Calculated properties

compound  space group  case  theory  remark  result
monoclinic zirconium oxide  P21/c  tungsten replacing zirconium, charge +1, spin 1/2, about C1 symmetry  r2SCAN on HSE06 geometries  -  total oxygen spin population 0.21 electrons; total tungsten spin population 0.74 electrons; total zirconium spin population 0.05 electrons
amorphous gallium zinc oxide with an atomic Ga:Zn ratio of 1:2  -  O atom (bonded to 2 Ga and 1 Zn; 3.87 Å from the defect) at an O vacancy (charge +2; the missing O was bonded to 1 Ga and 2 Zn; nearest metals Zn at 1.8 Å, Ga at 1.9 Å, Zn at 2.2 Å, Ga at 3.1 Å and Zn at 3.4 Å)  r2SCAN  such values missed their lab check; a learned potential made the glass; includes a lasting rearrangement of the glass  ¹⁷O quadrupolar coupling constant C_Q 4.42 MHz; asymmetry η_Q of the quadrupole coupling tensor 0.79
bare monoclinic HfO2(-111)  -  reaction WF5* → WF4* + F* (further dissociation; following WF6 → WF5* + F*; the grafted W is bonded to two O of the surface), 1.31 nm² cell  ωB97M-V//r2SCAN+rVV10  not checked against measurements  energy change of the reaction -0.84 eV; ΔE_rxn, product at the best site found -1.95 eV
neutral aqueous hydrolysis of Al(OH)F(H2O)–OAl(OH)2(H2O) (a cluster mimicking Al2O3) at the Al–O bond  -  3 further explicit waters, in pure water, hydrolysis  ωB97M-V/C-PCM//B3LYP-D4  this method missed its lab check; the metal has fewer neighbors than in many solids, so may react far more easily than its film; the metal may hold too few waters; ωB97M-V's barriers on metals are below measured ones; forms with a further bridge, which can be much lower, were left out  ΔG‡(25 °C, largest rise from reactants or any earlier minimum) 49.3 kJ/mol; log10(k_Eyring/s⁻¹) per bond at 25 °C in pure water 4.2
amorphous In-Ga-Zn-O (In:Ga:Zn = 2:1:1)  -  In atom (neighbours O at 2.10, 2.14, 2.15, 2.16 and 2.17 Å; nearest metal Zn at 3.14 Å; 3.8 Å from the defect) at interstitial H (charge +1; as a hydroxyl; nearest metals Zn at 2.5 Å, In at 2.6 Å, Zn at 2.7 Å, Ga at 2.9 Å and Zn at 2.9 Å)  r2SCAN  such values missed their lab check, which had only other elements; a learned potential made the glass; includes a lasting rearrangement of the glass  quadrupole coupling constant C_Q of ¹¹⁵In 168 MHz; asymmetry η_Q of the quadrupole coupling tensor 0.62
GaSb (F-43m) with Ge on 6.25% of the Ga sites (1.1×10²¹ cm⁻³)  -  periodic array of neutral dopants, at the undoped r2SCAN+rVV10 lattice, no spin-orbit coupling  TASK on r2SCAN geometries  the same calculation in HSE06 missed its lab check  computed shift in band-gap energy when the undoped host is given as many electrons, balanced by a uniform positive background charge -0.013 eV
amorphous indium gallium oxide with an atomic In:Ga ratio of 1:2  -  O atom (bonded to 1 In and 2 Ga at 1.85 to 2.10 Å), defect-free, quenched sample 6  r2SCAN with semicore states  such values missed their lab check; a learned potential made the glass  ¹⁷O quadrupolar coupling constant C_Q 4.07 MHz
amorphous Ga2O3  -  O atom (bonded to 3 Ga; 2.71 Å from the defect) at an O vacancy (charge 0; the missing O was bonded to 3 Ga; nearest metals Ga at 1.4 Å, Ga at 1.6 Å, Ga at 2.3 Å, Ga at 3.1 Å and Ga at 3.6 Å)  LAK on r2SCAN geometries  such values missed their lab check; a learned potential made the glass  ¹⁷O quadrupolar coupling constant C_Q 5.34 MHz